Simulation summary

A (100) slab of Pd3Se in No. 63 (t_film = 11.5 Å) was studied in optB88-vdW (remark: doubtful: it includes the strain energy of another functional's geometry), where its E_surf equals 1.42 J m-2. Within PBEsol, MnNi4Ge6 in No. 121 is found to have a volume of 14.7 Å³ per atom. Within LDA, CaMgInZn4 in No. 119 is found to have a DOS near EF (about ±0.4 eV) of 0.369 states/eV per atom. A (101) slab of Mg4SnSb in No. 123 (t_film = 3.9 Å) was studied in r²SCAN, where its E_surf equals 0.53 J m-2. Within rVV10, an atomically thin sheet of Ge3As2P in No. 12 (number of layers: 1) is found to have a cleavage energy Ecl of 0.45 J m-2. A neutral yttrium antisite on the scandium site (YSc) (site 2 of 2) in YScN2 in No. 12 (32-atom simulation cell, with respect to the elemental phases) was studied in PBEsol, where its E_form equals 0.49 eV. Hf3CoGe2 in No. 62 was studied in HISS, where its DOS near EF (about ±0.4 eV) equals 0.384 states/eV per atom. Within EAM (force field), PtNi2Cu3 in No. 166 is found to have a single-crystal elastic constant C44 of 48.55 GPa, a Poisson's ratio (Hill) of 0.337, a polycrystalline longitudinal sound velocity of 4.571 km/s, a polycrystalline transverse sound velocity of 2.266 km/s and an elastic Debye temperature θD of 335.3 K. The (11-20) surface of InGaF6 in R-3 (7.8 Å film) was studied in r2SCAN+D3(BJ)-ATM, where its E_surf equals 0.93 J m-2. Within MACE-MPA-0+D3(BJ) (machine-learned potential), Ca6SiGeO2 in No. 225 is found to have a B0 of 63 GPa. Within PBEsol, Rb2MnSe2 in Ibam (remark: not the ground state) is found to have a maximum site-projected spin moment of 4.232 μB. Within PET-MAD-S 1.6 (machine-learned potential), Rb4NaAgLi2Te4 in No. 121 is found to have a shear modulus (VRH average) of 10.82 GPa, a polycrystalline Young's modulus (Hill) of 27.61 GPa, a frequency of the highest optical mode at Γ in the computed cell of 261.0 cm^-1, an alloy formation enthalpy from the P-4m2 parent compounds Rb2NaLiTe2 and Rb2AgLiTe2 of 3.424 meV atom⁻¹, a Poisson's ratio (Hill) of 0.276 and a polycrystalline longitudinal sound velocity of 2.918 km/s. Within PET-OMat-S (machine-learned potential), HfTa3Sb4 in No. 146 is found to have a polycrystalline transverse sound velocity of 2.114 km/s and an elastic Debye temperature θD of 256.7 K. Within r²SCAN, SrAuP in No. 71 is found to have a volume of 23.2 Å³ per atom. A neutral Sr vacancy (4-fold site) in Sr5Ag2In in Fmmm (32-atom cell, from the pure elements) was studied in PBEsol, where its E_form equals 0.88 eV. Within r²SCAN, AgRhGeS4 in No. 74 is found to have a lattice parameter a of 7.206 Å, a cell parameter along the b axis of 7.272 Å and a cell length c of 10.05 Å.